rhombohedral RbAuF<sub>6</sub> (rubidium gold fluoride) in R-3 by rSCAN (remark: doubtful: it includes the strain energy of another functional's geometry) => formation energy -1.68 eV/atom
HfPtO4 in I41md by MACE-MPA-0 (machine-learned potential) => formation energy -2.13 eV/atom
trigonal HfCr<sub>3</sub>Al<sub>2</sub>C<sub>2</sub> (hafnium chromium aluminum carbide) in P3m1 by DFT-r2SCAN => formation energy -0.18 eV/atom
trigonal Ge<sub>3</sub>S<sub>5</sub>Te in P3m1 by rev-vdW-DF2 => formation energy -0.26 eV/atom
rhombohedral BaReF<sub>6</sub> (barium rhenium fluoride) in R-3m by AM05 (remark: doubtful: it includes the strain energy of another functional's geometry) => formation energy -2.67 eV/atom
Mo4ZrN4 in I4/m by PET-OMat-S (machine-learned potential) => formation energy -0.52 eV/atom
Na4IrS4 in C2/m by DFT-r2SCAN (remark: not the ground state) => formation energy -0.83 eV/atom
CuPS3 in C2/m, C2/m order with 43% unlike pairs by DFT-PBEsol => formation energy -0.03 eV/atom
trigonal MoPt<sub>3</sub>Se<sub>5</sub>Te<sub>3</sub> in P3m1 by SCAN+rVV10 (remark: doubtful: it includes the strain energy of another functional's geometry) => formation energy -0.36 eV/atom
rhombohedral In<sub>7</sub>P<sub>5</sub>Sb<sub>2</sub> in R3m by DFT-r2SCAN => formation energy -0.28 eV/atom
tetragonal intermetallic WRhNi<sub>2</sub> in I4/mmm by DFT-PBEsol => formation energy -0.13 eV/atom
orthorhombic intermetallic MnCr<sub>6</sub>Al<sub>6</sub> in Immm by DFT-r2SCAN (remark: doubtful) => formation energy 0.14 eV/atom
tetragonal intermetallic MnIn in P4/mmm by TPSS => formation energy 0.18 eV/atom
monoclinic SnMnO<sub>4</sub> (tin manganese oxide) in P2<sub>1</sub>/c by DFT-PBEsol => formation energy -1.72 eV/atom
rhombohedral Y<sub>3</sub>BiO<sub>6</sub> (yttrium bismuth oxide) in R-3 by vdW-DF2 => formation energy -3.31 eV/atom
Sc6Ru3Rh2 in Immm by PET-OMat-S (machine-learned potential) => formation energy -0.63 eV/atom